DFT results

Calculations on trigonal NbS2 (space group P-3m1) with PBE+D3(BJ) yield a volume of 18.2 Å3/atom.